First-principles data

| Formula | Functional | Remark | Result |
|---|---|---|---|
| amorphous Al2Hf2O7/GaAs | dielectric-dependent PBE0 | a learned potential made the glass; this method failed its lab check | calculated gate dielectric bandgap 6.642 eV |
| single-layer MoS2/NiSi2(111) interface | r2SCAN+rVV10 | - | energy per unit area to separate the interface into unrelaxed slabs 0.373 J/m2; interface distance d 3.048 Å; work function Φ of the contact 4.672 eV; shift of the vacuum level caused by the 2D overlayer 0.093 eV |
| TiNi3 on Ge(110) | r2SCAN with HSE06 band edges | this method failed its lab check | n-type Schottky barrier 0.35 eV; p-type Schottky barrier 0.31 eV |
| amorphous ZrO2–Fe3Zn interface | r2SCAN with HSE06 band edges | a learned potential made the glass; doubtful | p-type Schottky barrier 3.786 eV |